DFT results

crystal & symmetry & case & functional & remark & surface energy per unit area [J m-2] \\
\hline
Mn6Si2B & P-62m & (21-31) surface & r2SCAN & - & 2.06 \\
CaMgGeO4 & Pnma & (211) surface & r2SCAN & may be polar & 1.43 \\
GeV4Te8 & F-43m & (100) surface & r2SCAN & - & 0.21 \\
CeCu₂Ge₂(105) & I4/mmm & - & r2SCAN & - & 1.25 \\
Y₂Ni₄Ga₃(112̄9) & R3̄m & spin-paired calculation & r2SCAN & - & 1.34 \\
Mg₃Rh₃Ga(010) & Cmmm & - & r2SCAN & - & 1.48 \\
Y₈As₄S₃(010) & C2/m & - & r2SCAN & - & 0.72 \\
Fe₃GaGe₂(202̄1) & P6/mmm & - & r2SCAN & - & 1.58 \\
Ag2Mo2O7 & P-1 & (11-1) surface & r2SCAN & - & 0.39 \\
Sc₂NiIn₂Sn₄(130) & Cmmm & spin-paired calculation & r²SCAN+rVV10 & - & 1.05 \\
Zr₂ZnN(0001) & P6₃/mmc & - & r2SCAN & - & 1.60 \\
Ba4Bi3 & I-43d & (332) surface & r2SCAN & - & 0.45 \\